{"compound": "MnCoF4(100) surface", "space_group": "Cmmm", "system": "film 6.7 angstroms in thickness", "method": "r²SCAN", "remark": "not the ground state", "net moment [μB/atom]": 1.33}
{"compound": "CoPtNi", "space_group": "I4mm", "system": "(110) surface, 3.7 Å film", "method": "PBEsol", "net moment [μB/atom]": 1.06}
{"compound": "MnB", "system": "(001)-oriented slab, thickness ~8 Å, Co replacing the outermost Mn atoms", "method": "r²SCAN", "net moment [μB/atom]": 1.02}
{"compound": "HfVS4", "space_group": "P2/m", "method": "LDA", "net moment [μB/atom]": 0.12}